Simulation summary

| Crystal | Space group | System | Method | Remark | Result |
|---|---|---|---|---|---|
| a free-standing (01-12) film of 10 cation layers cut from α (corundum, R-3c) Al2O3 | - | indexed on a 4.8 × 4.8 × 13.0 Å cell, bare | LDA on r²SCAN+rVV10 geometries | not checked against measurements | surface energy (mean of both faces) 2.03 J/m^2; energy relative to the bulk α (corundum, R-3c) phase 308.3 meV per cation; absolute value of the vacuum-level discontinuity across the film 0.00 eV |
| C in place of one Rh atom 0.7 Å below the stepped Rh(211) surface | - | C relaxes off the site | BEEF-vdW on rescaled rev-vdW-DF2 geometries | the same calculation in rev-vdW-DF2 missed its lab check on pure metals; metastable, as a structure with a displaced host atom lies lower | C-on-Rh formation energy E_form (chemical potentials: gas-phase CH₄ − 2 H₂ for C, elemental solid for Rh) 2.45 eV; ΔE_seg (this site minus the equivalent site at 4.5 Å depth) -1.01 eV |
| β-Si₃N₄ (0001) surface with NH₂ and NH densities of 6.0 and 6.0 nm⁻², respectively | - | reaction N-WCl4* + NH3 → N-WCl3(NH2)* + HCl (co-reactant's ligand exchange; following N-H* + WCl5 → N-WCl4* + HCl; the grafted W is bonded to one N of the surface; one surface proton has also moved), surface supercell of 1.50 nm² | transition-state theory on ωB97M-V//r²SCAN+rVV10 | r2SCAN+rVV10 missed its lab check on barriers; the products lie above the transition state | log10 of the surface reaction rate constant in s⁻¹, starting from the adsorbed state, at 400 °C 2.7 |
| NbN | P-6m2 | interstitial Si | r²SCAN | - | Bader charge on Si 1.49 e; magnetic moment on the Si atom 0.0 μB; defect relaxation volume 14.9 Å3; minimum Si-N distance 1.77 Å |
| polar orthorhombic (Pca21) HfO2 with Ce on 6.25% of the cation sites | - | (001) film at -1% biaxial strain, one quasi-random Hf30Ce2O64 cell | HSE06 on r²SCAN+rVV10 geometries | not checked against measurements | calculated energy gap (counting any defect levels) 4.08 eV |
| ZnO, layered hexagonal, buckling suppressed by constraint, Mg dopant on 33.3% of cation sites | - | epitaxial constraint: wurtzite-phase (0001), biaxial strain +2%, single quasirandom configuration, Zn₃₂Mg₁₆O₄₈ | r²SCAN+rVV10 | - | cell volume normalized per cation site 21.49 Å3; lattice constant ratio (c/a) 1.377; mean in-plane stress (tensile positive) -13.2 GPa |
| CuAu-type InGaAs₂ | - | C incorporated on the As sublattice adjacent to C incorporated on the As sublattice, In and Ga in alternate (001) planes (the real alloy is mostly random), charge +2, atom: In with 2 C at 2.64 to 3.11 Å, 2 As at 2.70 to 2.80 Å and 1 In at 3.07 Å, 2.0 Å from the defect | PBEsol ΔSCF on r²SCAN geometries | such values missed their lab check, which had only other elements; one k-point can split like atoms by about 0.3 eV | In 3d core-level shift relative to the perfect crystal 0.64 eV |
| vacancy of oxygen at the 180-degree domain wall on (010) in polar orthorhombic (Pca21) HfO₂ | - | locally Pbca, tetragonal mode reversed, no shift of the polar layers, q = 0, 3-coordinate O site, defect at (0.25, 0.75, 0.25) in the nonpolar parent cell, 53 Å² of wall per defect | r²SCAN+rVV10 | not checked against measurements | domain-wall binding energy of the defect (positive = bound) 0.013 eV; magnitude of ΔE between the domains on either side of the wall 0.000 eV |